DFT results

r2SCAN + spin-orbit coupling run on NbO6ScSn (P42nm, tetragonal), electron carriers finished: S (900 K, doping 1e+18 cm⁻³) = -687 μV K⁻¹, S (900 K, doping 1e+19 cm⁻³) = -489 μV K⁻¹, S (900 K, doping 1e+20 cm⁻³) = -294 μV K⁻¹, S (900 K, doping 1e+21 cm⁻³) = -124 μV K⁻¹
HSE06 + spin-orbit coupling run on GeLi2S4Zn (Pc, monoclinic), p-type transport finished: S (900 K, doping 1e+18 cm⁻³) = 740 μV K⁻¹, S (900 K, doping 1e+19 cm⁻³) = 542 μV K⁻¹, S (900 K, doping 1e+20 cm⁻³) = 347 μV K⁻¹, S (900 K, doping 1e+21 cm⁻³) = 166 μV K⁻¹
r2SCAN + spin-orbit coupling run on Zn2GeSiAs4 (I-42m), electrons (remark: The undoped crystal's own electrons and holes change the coefficient by 10 μV/K or more up to 10¹⁹ per cm³ at 300 K, up to 10¹⁹ at 600 K and up to 10²⁰ at 900 K, and the second set's often at heavier doping and lower temperature too. Those values hang on the overlap, and on giving electrons and holes the same relaxation time. r2SCAN can close a real gap. HSE06 gives these bands a gap of 0.35 eV) finished: S (900 K, doping 1e+18 cm⁻³) = -34 μV K⁻¹, S (900 K, doping 1e+19 cm⁻³) = -55 μV K⁻¹, S (900 K, doping 1e+20 cm⁻³) = -117 μV K⁻¹
HSE06 + spin-orbit coupling run on O8SSb2Te (P-1, triclinic), electron carriers finished: S (900 K, doping 1e+18 cm⁻³) = -744 μV K⁻¹, S (900 K, doping 1e+19 cm⁻³) = -545 μV K⁻¹, S (900 K, doping 1e+20 cm⁻³) = -347 μV K⁻¹, S (900 K, doping 1e+21 cm⁻³) = -148 μV K⁻¹